According to r²SCAN, the Ca-Pt compound CaPt5 in P6/mmm, no. 191 has a ħΩ_p of 5.1 eV, an rms Fermi velocity of 0.60 ×10⁶ m/s, a total density of states at E_F (spin up + spin down) of 0.50 per eV per atom, an electron–phonon coupling constant λ of 0.36, a transport electron-phonon coupling constant of 0.40 and a phonon energy at which the cumulative transport electron-phonon coupling reaches half its total of 9.6 meV.

At the PBEsol + SOC level, the platinum telluride Pt3Te2 in R32, no. 155 shows an a-axis plasma energy of 3.5 eV and an ω_p (E ∥ c) of 3.5 eV.

At the PBEsol + SOC level, Li2CdSn in Fm-3m shows a ħΩ_p of 6.5 eV, an rms Fermi velocity of 1.01 ×10⁶ m/s, a logarithmic average phonon frequency ω_log of 7.6 meV, an Allen–Dynes root-mean-square phonon frequency ω_2 of 16 meV, an electron-phonon coupling constant λ times mean square phonon energy of 170 meV² and a phonon energy at 50% of the integrated e-ph coupling strength λ of 6.7 meV.

According to PBEsol + SOC, the Ir-Hf-Al compound Ir2HfAl in I4/mmm, no. 139 has a ħΩ_p of 5.1 eV, an rms Fermi velocity of 0.85 ×10⁶ m/s, a logarithmic average phonon frequency ω_log of 11 meV, an Allen–Dynes root-mean-square phonon frequency ω_2 of 16 meV, an electron-phonon coupling constant λ times mean square phonon energy of 64 meV² and a phonon energy at 50% of the integrated e-ph coupling strength λ of 10 meV.

At the r²SCAN level, Mo3Pd2N in P4132 shows a ħΩ_p of 1.5 eV, an rms Fermi velocity of 0.21 ×10⁶ m/s, a logarithmic average phonon frequency ω_log of 22 meV, an Allen–Dynes root-mean-square phonon frequency ω_2 of 28 meV, an electron-phonon coupling constant λ times mean square phonon energy of 200 meV² and a phonon energy at 50% of the integrated e-ph coupling strength λ of 22 meV.

According to r²SCAN, the nickel platinum silicide Ni3PtSi4 in P21/m, no. 11 has a ħΩ_p of 4.6 eV, an rms Fermi velocity of 0.62 ×10⁶ m/s, a total density of states at E_F (spin up + spin down) of 0.27 per eV per atom, an electron–phonon coupling constant λ of 0.29, a transport electron-phonon coupling constant of 0.33 and a phonon energy at which the cumulative transport electron-phonon coupling reaches half its total of 19 meV.

According to r²SCAN, the yttrium iridium boride YIr3B2 in P6/mmm, no. 191 has an a-axis plasma energy of 3.4 eV and an ω_p (E ∥ c) of 5.9 eV.

At the PBEsol + SOC level, C1 N1 Sc4 Sn2 in P-3m1, no. 164 shows a ħΩ_p of 4.2 eV, an rms Fermi velocity of 0.51 ×10⁶ m/s, a logarithmic average phonon frequency ω_log of 21 meV, an Allen–Dynes root-mean-square phonon frequency ω_2 of 34 meV, an electron-phonon coupling constant λ times mean square phonon energy of 300 meV² and a phonon energy at 50% of the integrated e-ph coupling strength λ of 22 meV.

According to r²SCAN, the Mg-In compound MgIn7 in Fm-3m, no. 225 has a ħΩ_p of 8.4 eV, an rms Fermi velocity of 1.34 ×10⁶ m/s, a total density of states at E_F (spin up + spin down) of 0.38 per eV per atom, an electron–phonon coupling constant λ of 0.85, a transport electron-phonon coupling constant of 0.76 and a phonon energy at which the cumulative transport electron-phonon coupling reaches half its total of 6.1 meV.

According to PBEsol + SOC, the Ba-Au compound BaAu in Pnma, no. 62 has a ħΩ_p of 2.4 eV, an rms Fermi velocity of 0.35 ×10⁶ m/s, a logarithmic average phonon frequency ω_log of 6.8 meV, an Allen–Dynes root-mean-square phonon frequency ω_2 of 7.9 meV, an electron-phonon coupling constant λ times mean square phonon energy of 19 meV² and a phonon energy at 50% of the integrated e-ph coupling strength λ of 6.9 meV.

At the GGA-PBEsol level, YMnC2 in Cmcm shows a spin-resolved plasma frequency (majority channel) of 2.4 eV, a majority-spin DOS at E_F of 0.17 per eV per atom, a majority-spin electron–phonon coupling constant λ of 0.33, a transport EPC parameter in the majority spin channel of 0.33, an ω_p for minority-spin electrons of 2.3 eV and a minority-spin density of states at the Fermi level of 0.39 per eV per atom.

At the PBEsol + SOC level, the Ta-V-W compound TaV4W in F-43m, no. 216 shows a ħΩ_p of 3.5 eV, an rms Fermi velocity of 0.49 ×10⁶ m/s, a total density of states at E_F (spin up + spin down) of 0.27 per eV per atom, an electron–phonon coupling constant λ of 0.14, a transport electron-phonon coupling constant of 0.15 and a phonon energy at which the cumulative transport electron-phonon coupling reaches half its total of 32 meV.

At the PBEsol + SOC level, W2C in Pbcn shows an a-axis plasma energy of 4.6 eV, a plasma frequency along the b axis of 3.7 eV and an ω_p (E ∥ c) of 4.5 eV.

At the PBEsol + SOC level, alpha-Np shows a ħΩ_p of 2.0 eV, an rms Fermi velocity of 0.11 ×10⁶ m/s, a total density of states at E_F (spin up + spin down) of 2.30 per eV per atom, an electron–phonon coupling constant λ of 0.37, a transport electron-phonon coupling constant of 0.38 and a phonon energy at which the cumulative transport electron-phonon coupling reaches half its total of 14 meV.

According to r²SCAN, Sc3Ge7 in Cmmm has a ħΩ_p of 4.7 eV, an rms Fermi velocity of 0.70 ×10⁶ m/s, a logarithmic average phonon frequency ω_log of 15 meV, an Allen–Dynes root-mean-square phonon frequency ω_2 of 18 meV, an electron-phonon coupling constant λ times mean square phonon energy of 170 meV² and a phonon energy at 50% of the integrated e-ph coupling strength λ of 16 meV.

According to r²SCAN, Sc3GeN in Cmcm has a ħΩ_p of 3.4 eV, an rms Fermi velocity of 0.38 ×10⁶ m/s, a logarithmic average phonon frequency ω_log of 22 meV, an Allen–Dynes root-mean-square phonon frequency ω_2 of 28 meV, an electron-phonon coupling constant λ times mean square phonon energy of 240 meV² and a phonon energy at 50% of the integrated e-ph coupling strength λ of 23 meV.

According to r²SCAN, the Ir-Al compound IrAl3 in P63/mmc, no. 194 has a ħΩ_p of 3.4 eV, an rms Fermi velocity of 0.54 ×10⁶ m/s, a logarithmic average phonon frequency ω_log of 13 meV, an Allen–Dynes root-mean-square phonon frequency ω_2 of 20 meV, an electron-phonon coupling constant λ times mean square phonon energy of 250 meV² and a phonon energy at 50% of the integrated e-ph coupling strength λ of 14 meV.

At the PBEsol + SOC level, the tantalum palladium sulfide Ta2PdS6 in C2/m, no. 12 shows a ħΩ_p of 2.2 eV, an rms Fermi velocity of 0.49 ×10⁶ m/s, a logarithmic average phonon frequency ω_log of 15 meV, an Allen–Dynes root-mean-square phonon frequency ω_2 of 21 meV, an electron-phonon coupling constant λ times mean square phonon energy of 140 meV² and a phonon energy at 50% of the integrated e-ph coupling strength λ of 14 meV.

According to r²SCAN, NbPSe in Immm has an a-axis plasma energy of 3.2 eV, a plasma frequency along the b axis of 3.4 eV and an ω_p (E ∥ c) of 2.2 eV.

According to r²SCAN, the Ca-Pd-In compound CaPdIn2 in Cmcm, no. 63 has a ħΩ_p of 4.9 eV, an rms Fermi velocity of 0.72 ×10⁶ m/s, a total density of states at E_F (spin up + spin down) of 0.40 per eV per atom, an electron–phonon coupling constant λ of 0.33, a transport electron-phonon coupling constant of 0.32 and a phonon energy at which the cumulative transport electron-phonon coupling reaches half its total of 11 meV.

According to r²SCAN, the Sc-Zr compound ScZr2 in Cmcm, no. 63 has an a-axis plasma energy of 3.1 eV, a plasma frequency along the b axis of 3.1 eV and an ω_p (E ∥ c) of 3.0 eV.

According to r²SCAN, the Pd-In compound Pd3In in Pm-3m, no. 221 has a ħΩ_p of 5.4 eV, an rms Fermi velocity of 0.49 ×10⁶ m/s, a logarithmic average phonon frequency ω_log of 10 meV, an Allen–Dynes root-mean-square phonon frequency ω_2 of 12 meV, an electron-phonon coupling constant λ times mean square phonon energy of 39 meV² and a phonon energy at 50% of the integrated e-ph coupling strength λ of 11 meV.

According to r²SCAN, NiAs-type TiAs has an a-axis plasma energy of 3.0 eV and an ω_p (E ∥ c) of 4.3 eV.

At the PBEsol + SOC level, Ca2Pt2Ga in C2/c shows a ħΩ_p of 2.1 eV, an rms Fermi velocity of 0.32 ×10⁶ m/s, a total density of states at E_F (spin up + spin down) of 0.34 per eV per atom, an electron–phonon coupling constant λ of 0.25, a transport electron-phonon coupling constant of 0.23 and a phonon energy at which the cumulative transport electron-phonon coupling reaches half its total of 12 meV.

According to r²SCAN, the Li-Pd-In compound LiPdIn2 in Fm-3m, no. 225 has a ħΩ_p of 7.0 eV, an rms Fermi velocity of 1.14 ×10⁶ m/s, a total density of states at E_F (spin up + spin down) of 0.26 per eV per atom, an electron–phonon coupling constant λ of 0.40, a transport electron-phonon coupling constant of 0.41 and a phonon energy at which the cumulative transport electron-phonon coupling reaches half its total of 9.0 meV.

At the r²SCAN level, the Pr-Au-Al compound PrAuAl in Pnma, no. 62 shows a ħΩ_p of 3.2 eV, an rms Fermi velocity of 0.33 ×10⁶ m/s, a logarithmic average phonon frequency ω_log of 11 meV, an Allen–Dynes root-mean-square phonon frequency ω_2 of 15 meV, an electron-phonon coupling constant λ times mean square phonon energy of 160 meV² and a phonon energy at 50% of the integrated e-ph coupling strength λ of 9.7 meV.

At the PBEsol + SOC level, LaRh2Sn2 in P4/nmm shows an a-axis plasma energy of 4.4 eV and an ω_p (E ∥ c) of 2.3 eV.

According to r²SCAN, the praseodymium silicide PrSi in Pnma, no. 62 has a ħΩ_p of 3.2 eV, an rms Fermi velocity of 0.39 ×10⁶ m/s, a total density of states at E_F (spin up + spin down) of 0.65 per eV per atom, an electron–phonon coupling constant λ of 0.40, a transport electron-phonon coupling constant of 0.44 and a phonon energy at which the cumulative transport electron-phonon coupling reaches half its total of 14 meV.

At the PBEsol + SOC level, L12 LaTl3 shows a ħΩ_p of 4.6 eV, an rms Fermi velocity of 0.55 ×10⁶ m/s, a total density of states at E_F (spin up + spin down) of 0.75 per eV per atom, an electron–phonon coupling constant λ of 0.67, a transport electron-phonon coupling constant of 0.71 and a phonon energy at which the cumulative transport electron-phonon coupling reaches half its total of 6.9 meV.

At the r²SCAN level, the Ca-Ag-Zn compound CaAg8Zn4 in I4/mmm, no. 139 shows an a-axis plasma energy of 6.6 eV and an ω_p (E ∥ c) of 6.9 eV.

At the r²SCAN level, the Ni-Cu-Zn compound NiCuZn2 in P4/mmm, no. 123 shows a ħΩ_p of 7.4 eV, an rms Fermi velocity of 0.79 ×10⁶ m/s, a logarithmic average phonon frequency ω_log of 15 meV, an Allen–Dynes root-mean-square phonon frequency ω_2 of 18 meV, an electron-phonon coupling constant λ times mean square phonon energy of 72 meV² and a phonon energy at 50% of the integrated e-ph coupling strength λ of 17 meV.

According to PBEsol + SOC, the Sr-Ir-Ga compound SrIrGa6 in P4/mmm, no. 123 has an a-axis plasma energy of 5.4 eV and an ω_p (E ∥ c) of 4.0 eV.